We ran r2SCAN meta-GGA on B$_{4}$CoY (space group Pbam, #55) and found that its G-modulus is 178 GPa, its Young's modulus is 413 GPa, its Poisson's ratio σ is 0.16, its density is 5.56 g/cm3, its bulk modulus is 198 GPa and its universal elastic anisotropy index is 0.23.

We ran r2SCAN meta-GGA on AgPt (space group P-6m2, #187) and found that its plasma frequency ω$_{p}$ is 7.25 eV, its Fermi velocity v$_{F}$ (rms) is 9.12 ×10⁵ m/s, its λ × ρ$_{0}$ is 8.61 ×10⁻¹⁶ Ω m², its minimum unscreened plasma frequency is 5.78 eV, its maximum Drude plasma frequency is 7.88 eV and its ρ$_{0λ}$ along the best axis is 7.27 ×10⁻¹⁶ Ω m².